Calculated properties

Task: estimate the HSE06+D3(BJ) result for ZnTe (zinc telluride) (space group R-3m).
Answer: theoretical band gap 1.70 eV
In the lab, ZnTe (cubic, F-43m) shows a band gap of 2.25 eV (300 K).

Q: What does AM05 give for Ag3SnF7 (space group Cm) (at 2 GPa)?
A: The theoretical band gap is 0.67 eV.

Q: What does HSE12s give for CuSn₂GaO₄ (space group C2/m)?
A: The theoretical band gap is 1.83 eV.

Q: What does HSEsol give for TaWV₂S₈ (space group Pmm2)?
A: The theoretical band gap is 0.00 eV.

Task: estimate the MS1 result for NaBaScWO₆ (space group F-43m).
Answer: theoretical band gap 2.62 eV

Q: What does HSE06 give for HfMoSe₂Te₂ (space group P-6m2) (on the lattice of TiMoSe2Te2)?
A: The theoretical band gap is 0.00 eV.

Task: estimate the HSE06 result for GeO (germanous oxide) (space group P2₁3).
Answer: theoretical band gap 3.57 eV

Q: What does HSE06 give for A-type yttrium(III) oxide (space group P-3m1) (+1.8% shear strain between [0001] and [11-20])?
A: The theoretical band gap is 5.74 eV.
In the lab, unstrained Y2O3 (Ia-3) shows a band gap of 5.6 eV (approximate).

Task: estimate the HSE06 result for TlMgGaCl₆ (space group P312) (on the lattice of TlMgInCl6).
Answer: theoretical band gap 4.55 eV

Task: estimate the r2SCAN result for CdBe₅S₄Te₂ (space group P3m1).
Answer: theoretical band gap 1.60 eV

Task: estimate the M08-HX result for Sr₂AuN (space group R3m).
Answer: theoretical band gap 3.12 eV

Task: estimate the CAM-B3LYP result for In2Ga6Se7S (space group P3m1) (+1% biaxial strain in the (0001) plane).
Answer: theoretical band gap 3.71 eV